Calculated properties

PBE0-D3(BJ)//ωB97X-D3(BJ) gives the gas-phase dissociation Ni(CO)3(PMe3) → Ni(CO)2(PMe3) + CO (remark: not checked against measurements) a bond dissociation energy at 0 K of 1.31 eV.

transition-state theory on rev-vdW-DF2//r2SCAN+rVV10 gives the reaction O-H* + Ru(tmm)(CO)3 → O-Ru(CO)3(tmm·H)* (Ru(tmm)(CO)3 = tricarbonyl(trimethylenemethane)ruthenium) at a full inhibitor layer of trimethoxy(propyl)silane (bound by Si(nPr)(OMe)3 + H* → SiC5H13O2* + CH4O; 2.0 per nm²), less one molecule per cell, on amorphous WO3 surface bearing 4.1 OH groups per square nanometer, a model of the native oxide on W metal (1.46 nm² surface unit cell, gas-phase pressure of 10 Pa) (remark: not checked against measurements; an unconfirmed saddle; one patch of a glass that a learned potential made; with estimated vibrations) a Arrhenius activation energy of the reaction from the adsorbed state (250 °C) of 0.89 eV, a log10 of the rate constant of the reaction from the adsorbed state in s⁻¹ (250 °C) of 4.1, a log10 of the reverse rate constant in s⁻¹ (250 °C) of 8.5 and a log10 of the forward rate per site in s⁻¹, ignoring the reverse reaction (250 °C) of -3.1.

r2SCAN+rVV10 on r2SCAN geometries gives cleavage fracture on (100) planes in cobalt disilicide (#225) (fluorite-type structure, with a stepped cut in a cell of 5.31 × 5.31 Å) (remark: not checked against measurements; r2SCAN probably overstates the clean faces' magnetism) a relaxed work of separation (both faces together, for the lowest structure found in r2SCAN) of 5.45 J/m².

r2SCAN meta-GGA gives RuAl (CsCl prototype), Σ5 (310)[001] symmetric tilt GB, Ti on Ru site (replacing ruthenium 1.7 Å from the grain-boundary plane, one solute atom for every 0.84 nm²) (remark: not checked against measurements) a segregation energy from a substitutional site in bulk RuAl (negative if bound) of -0.24 eV.

HSE06 on r2SCAN+rVV10 geometries predicts that polar orthorhombic ZrO2 (space group Pca2_1) with 6.25% of the cations replaced by Y and 3.12% of the anions replaced by F (zero stress, single Zr30Y2O62F2 SQS, homogeneous polarization switching via the tetragonal phase) has a theoretical band gap (at the transition state) of 5.80 eV.

r2SCAN-D4//ωB97X-D3(BJ) gives the MoOCl4···N2H4 precursor complex on the gas-phase protolysis pathway to MoO(NH2NH)Cl3 + HCl (spin-zero state) (remark: not checked against measurements) an enthalpy at 298 K relative to the separated reactants of -90.0 kJ/mol.

RPBE ΔSCF on r2SCAN+rVV10 geometries predicts that a surface Cu atom (bonded to 9 Cu, and to O of the adsorbate; 0.1 Å above the adsorbate-free surface's top heavy atom) beside intact adsorbed acetone on clean Cu(111) (surface concentration Γ = 1.14 nm⁻²) has a core-level Cu 2p3/2 binding energy (from the Fermi level, calibrated to one measured line) of 932.47 eV and a core-level Cu 2p3/2 binding-energy shift (relative to the substrate's own line) of -0.34 eV.

rev-vdW-DF2 gives the surface reaction cyclo[CH(SiI)CHCHCHCH]* → (C5H5)* + SiI* over the Si-terminated (111) plane of NiSi2 (remark: this method missed its lab check) an activation barrier from the adsorbed reactant of 0.46 eV.

HSE06 hybrid DFT predicts that Mn on Ge's site in diamond-cubic Ge (Fd-3m) (with the pure elements as reservoirs) (remark: an unsure finite-size correction; not converged with the cell's size; a hybrid suits this metal reservoir poorly; not checked against measurements) has a formation energy with Fermi level at valence band top (charge 0) of 1.09 eV.

B2GP-PLYP-D3(BJ)//ωB97X-D3(BJ) predicts that the dissociative attachment of a free electron to (CH2SiH3)2 (gas phase, products SiH3CH2CH2SiH2⁻ and H) (parent molecule: 1,4-disilabutane) (remark: not checked against measurements) has a thermochemical threshold energy at 0 K of 2.56 eV.

scalar-relativistic MP2 predicts that the Mg–Tc pair (neutral atoms, isolated) (ΔE = E_pair − ΣE_atom, lowest electronic state identified) (remark: not checked against measurements) has an interaction energy (0.25 Å apart) of 5887.5 eV, an interaction energy (0.3 Å apart) of 3836.1 eV, an interaction energy (0.35 Å apart) of 2639.7 eV, an interaction energy (0.4 Å apart) of 1897.4 eV, an interaction energy (0.45 Å apart) of 1390.2 eV and an interaction energy (0.5 Å apart) of 1016.2 eV.

r2SCAN meta-GGA gives interstitial F in amorphous In-Ga-Zn oxide (In:Ga:Zn = 3:2:1) (at a site where it rests at charge -1 as a fluoride ion, with F bonded to In at 2.05 Å, Zn at 2.12 Å, Fermi level at the conduction band minimum, against ½F2) (remark: a learned potential made the glass; not checked against measurements; one site in one model) a formation energy (charge -1) of -2.67 eV.

RPBE + transition-state theory with a kT/h prefactor gives a Si dangling bond (backed by two C and one N) near the interface of nitrided SiO2 on 4H-SiC(11-20) (0.6 Å into the 4H-SiC from interface 2, total charge 0, reaction: Si-H → bare Si + H in a nearby bond) (remark: one path at one site in one model; the bonds that change differ from those named; the same calculation in HSE06 missed its lab check) a log10 of the zero-point-corrected forward rate per second (at 125 °C) of -23.8, a log10 of the zero-point-corrected forward rate per second (at 400 °C) of -8.6, a log10 of the zero-point-corrected reverse rate per second (at 125 °C) of 8.8 and a log10 of the zero-point-corrected reverse rate per second (at 400 °C) of 10.7.

ωB97M-V//r2SCAN+rVV10 predicts that the reaction In* + 3 CH3COOH(g) → In vacancy holding 3 H + In(CH3COO)3(g) at a top In atom (originally bonded to 5 O) on bare bixbyite In2O3(111) (1.78 nm² cell) (remark: r2SCAN+rVV10 missed its lab check on which materials etch) has an overall reaction energy per atom removed of -0.91 eV.

GGA-PBEsol gives polar o-Hf0.5Zr0.5O2 with 6.25% of the cations replaced by Ge (film orientation (111), biaxial strain +2%, one Hf15Zr15Ge2O64 SQS, switching path: uniform, polar ↔ spacer layer swap) (remark: the same calculation in r2SCAN+rVV10 missed its lab check; another path to the same state is lower; real films switch at far lower fields) an intrinsic coercive field from the path's steepest slope (forward) of 9.4 MV/cm and an intrinsic coercive field from the path's steepest slope (backward) of 9.5 MV/cm.

transition-state theory with Eckart tunneling on r2SCAN-D4//ωB97X-D3(BJ) gives the gas-phase abstraction Ir(EtCp)(cod) + CH3 → Ir(cyclo[C(CHCH3)CHCHCHCH])(cod) + CH4 (cod: 1,5-cyclooctadiene) (remark: not checked against measurements) a log10 of the rate constant in cm³ molecule⁻¹ s⁻¹ (100 °C, high-pressure limit) of -15.9, a log10 of the rate constant in cm³ molecule⁻¹ s⁻¹ (200 °C, high-pressure limit) of -15.5, a log10 of the rate constant in cm³ molecule⁻¹ s⁻¹ (300 °C, high-pressure limit) of -15.1 and a log10 of the rate constant in cm³ molecule⁻¹ s⁻¹ (400 °C, high-pressure limit) of -14.8.

LDA on r2SCAN geometries gives the ISF lying in the (111) plane of cadmium(II) telluride (#216) (ε_∥ = +2% (biaxial, in-plane, tension positive)) (remark: not checked against measurements) a fault energy of 17.9 mJ/m².

transition-state theory on HSE06-D3(BJ)//r2SCAN+rVV10 gives the reaction [C5H7O2]* + Mo(NMe2)4 → NMe2* + [C5H7O2]Mo(NMe2)3* (Mo(NMe2)4 = tetrakis(dimethylamido)molybdenum) at a full inhibitor layer of acetylacetone (enol) (bound by Hacac + OH* → C5H7O2* + H2O; 3.6 per nm²) on amorphous Al2O3 with 7.2 OH per nm² (1.11 nm² cell, gas at 10 Pa) (remark: not checked against measurements; a higher saddle may lie on the way; from a constrained structure, not a true saddle; one patch of a glass that a learned potential made; the slab has a lower form; with estimated vibrations) a log10 of the rate constant of the reaction from the adsorbed state in s⁻¹ (250 °C) of -16.0.

ωB97M-V/SMD//B3LYP-D4 with 12 explicit outer waters plus a DLPNO-CCSD(T) correction found without them predicts that the aqueous equilibrium [Au(H2O)2]⁺ + C2H2N3⁻ ⇌ [Au(C2H3N3)(OH)] + H2O (ligand, in any protonation state: 1,2,4-triazole) (remark: the same calculation in ωB97M-V/SMD missed its lab check; the method's mean absolute error on like measurements is 2.3 log units) has a log10 of the binding constant at 25 °C of 15.0.

scalar-relativistic LDA gives the Te–Xe pair (neutral atoms, isolated) (ΔE = E_pair − ΣE_atom, lowest electronic state identified) (remark: not checked against measurements) an interaction energy (0.8 Å apart) of 792.2 eV, an interaction energy (0.9 Å apart) of 508.7 eV, an interaction energy (1 Å apart) of 329.5 eV, an interaction energy (1.1 Å apart) of 219.2 eV, an interaction energy (1.2 Å apart) of 149.6 eV and an interaction energy (1.3 Å apart) of 103.9 eV.

rev-vdW-DF2 predicts that OH on CO-precovered Rh(111) (9.9 CO/nm²) (surface cell area 1.01 nm²) (remark: this method missed its lab check on clean surfaces) has a formation energy (against H2O(g) and H2(g)) of 0.30 eV and a change in adsorption energy from the clean surface (positive if weaker) of 0.31 eV.

LAK on r2SCAN geometries predicts that an O atom (bonded to 2 In and 2 Ga at 1.86 to 2.61 Å) in glassy InGaZnO4 (no defects, quench #5) (remark: such values missed their lab check; a learned potential made the glass) has a quadrupole coupling C_Q of ¹⁷O of 4.39 MHz.

r2SCAN meta-GGA predicts that diffusion of interstitial Au in titanium(III) nitride (#225) (remark: not checked against measurements) has a migration barrier (in all three dimensions) of 1.44 eV, a solution energy at the highest saddle (against bulk Au) of 13.83 eV, an energy of the true interstitial above the lowest form, where it takes a host atom's site of 1.15 eV and a migration barrier as a true interstitial, never resting on a host atom's site of 0.29 eV.

B3LYP-D4/C-PCM with no outer waters gives aqueous [Ni(C10H12N2O8)(H2O)]²⁻ (octahedral, triplet, ligand bound by 2 amine N and 3 carboxyl O; ligand, in any protonation state: ethylenediaminetetraacetate) (remark: a species may have a lower form) a shortest bond length from Ni to the ligand's carboxyl O of 2.051 Å, a longest bond length from Ni to the ligand's carboxyl O of 2.097 Å, a shortest bond length from Ni to the ligand's amine N of 2.102 Å, a longest bond length from Ni to the ligand's amine N of 2.199 Å and a bond length from Ni to water of 2.087 Å.